Calculated properties

compound  space group  system  method  remark  result
Al2CdSe4  C2  -  DFT (PBEsol)  -  mean electron mass 0.18 electron masses
chalcopyrite P2SiZn(110) surface  I-42d  13.4 Å slab  DFT (PBE)  -  electron affinity 4.65 eV
Ag2BrCl(11-20) surface  R-3m  8.1 Å slab  PET-OMat-S (machine-learned potential)  -  surface energy 0.22 J/m²
delta-Al3Ni2  -  silicon at the aluminum position (6-fold site), substituted fraction x = 1/18  r2SCAN meta-GGA  -  density of states within about 0.4 eV of the Fermi level 0.249 states/eV per atom
OZr3  R-3c  neutral vacancy on the oxygen sublattice, 32-atom supercell, O-rich conditions  MACE-MPA-0 (machine-learned potential)  -  defect formation energy 5.91 eV
CdCuS4ScZn  I-4  -  SCAN  doubtful: it includes the strain energy of another functional's geometry  energy of formation -1.09 eV per atom
CMoN2Nb2  P-6m2  -  rev-vdW-DF2  -  theoretical band gap 0.00 eV
1T-S2V  -  two-dimensional crystal, 1-layer  r2SCAN+D3(BJ)  -  work function 5.57 eV
rammelsbergite (As2Ni)  -  (100) slab, 11.8 Å slab  DFT (PBEsol)  -  work function 4.79 eV
NiCuAl2  P4/mmm  (110) surface, 4.1 Å film  DFT (PBEsol)  doubtful: it includes the strain energy of another functional's geometry  surface energy 1.56 J/m²
La2WO6  R-3  (11-20) surface, 6.4 Å film  DFT (PBE)  -  mean distance to the nearest neighbour 2.004 Å; distance between the film's outermost nuclei 5.791 Å; shortest distance between two atoms 1.829 Å
ZnSiO3  R32  neutral Si-on-Zn antisite, 40-atom cell  DFT (PBEsol)  -  theoretical widest gap near the Fermi level 2.034 eV; theoretical gap between filled and empty levels 1.526 eV
rock salt NNb  -  -  DFT (PBEsol)  -  density of states within about 0.4 eV of the Fermi level 0.543 states/eV per atom
AlGa3O6  Cm  neutral vacancy on the gallium sublattice (site 1 of 3), 30-site supercell  WC  -  net spin moment of the cell 3 μB; largest spin moment on one atom 0.301 μB
half-Heusler PtSnZr(110) surface  -  6.8 Å slab  SevenNet-l3i5+D3(BJ) (machine-learned potential)  -  surface energy 1.66 J/m²
Bi2S6SbY  Cm  -  vdW-DF-C09  -  volume 24.9 Å³ per atom